Task: estimate the LAK result for WMnSb2 in P-3m1.
Answer: D(E_F) 1.394 states/eV per atom and maximum local spin moment 3.760 μB

Task: estimate the MACE-MPA-0 (machine-learned potential) result for CoIrRuTa in Pmmm.
Answer: Voigt–Reuss–Hill shear modulus 145.3 GPa, Young's modulus (Voigt–Reuss–Hill average) 375.1 GPa, isotropic Poisson ratio (VRH) 0.290, longitudinal wave velocity of the polycrystalline aggregate 5.601 km/s, polycrystalline shear wave velocity 3.045 km/s and Debye characteristic temperature from elastic data 418.4 K

Task: estimate the r2SCAN+rVV10 result for Hf2Si3C5 in R3m.
Answer: electronic density of states near the Fermi level (within about 0.2 eV) 0.245 states/eV per atom

Task: estimate the r2SCAN result for V2CuAgO4 in Cm.
Answer: magnetization M 0.50 μB/atom

Q: What does GFN1-xTB (tight binding) give for ordered InP0.4As0.4Sb0.2 in R3m (remark: without LO-TO splitting)?
A: The highest optical phonon frequency at Γ is 335 cm^-1.

Q: What does PBE give for Mn4N in Pm-3m (+2.4% biaxial strain in the (111) plane, other dimensions held) (remark: doubtful)?
A: The theoretical E_gap is 0.00 eV.

Q: What does PBE give for high-temperature tetragonal NbPO5 (-1% (001) biaxial strain)?
A: The theoretical E_gap is 3.34 eV.

Q: What does PET-OMAD-S+D3(BJ) (machine-learned potential) give for Al3SbPAs in P3m1?
A: The bulk modulus B_0 is 69 GPa.

Q: What does PBE give for VHfS4 in P-3m1 (+1% (0001) biaxial strain)?
A: The electronic density of states near the Fermi level (within about 0.4 eV) is 0.400 states/eV per atom, the spin polarization near the Fermi level is 79.68 % and the maximum local spin moment is 1.405 μB.

Q: What does MACE-MPA-0 (machine-learned potential) give for Ga2Al2PN3 in Amm2 (Ama2 order)?
A: The Voigt–Reuss–Hill shear modulus is 62.97 GPa, the Young's modulus (Voigt–Reuss–Hill average) is 160.8 GPa, the highest zone-center phonon frequency of the computed cell is 618.0 cm^-1 and the total energy with respect to the Fmm2-ordered phase is 34.85 meV atom⁻¹.

Task: estimate the r2SCAN result for Mn2Ca3O8 in R-3m.
Answer: density 3.677 g cm⁻³, nearest-neighbor distance averaged over all atoms 1.828 Å, a-axis length 5.419 Å, c-axis length 19.08 Å and mean first-shell distance at the Ca site 2.584 Å

Task: estimate the PBE result for SiHfCN in Cm.
Answer: formation energy per atom -0.48 eV/atom

Task: estimate the AM05 result for ZrVN2 in P4/mmm (remark: doubtful: it includes the strain energy of another functional's geometry).
Answer: formation energy per atom -1.53 eV/atom

Task: estimate the RPBE result for Al3Cu3AgPt5 in P2/m (under biaxial strain of -3% in the (100) plane, other dimensions fixed).
Answer: electronic density of states near the Fermi level (within about 0.4 eV) 0.205 states/eV per atom

Q: What does SevenNet-l3i5+D3(BJ) (machine-learned potential) give for ordered Hg0.5Zn0.5S in P3m1?
A: The Voigt–Reuss–Hill shear modulus is 18.21 GPa, the Young's modulus (Voigt–Reuss–Hill average) is 49.87 GPa, the single-crystal elastic constant C11 is 83.27 GPa, the single-crystal elastic constant C12 is 52.96 GPa, the single-crystal elastic constant C13 is 45.88 GPa and the single-crystal elastic constant C33 is 119.7 GPa.

Task: estimate the PBE result for Mn2CO in P-6m2.
Answer: average volume per atom 9.5 Å3/atom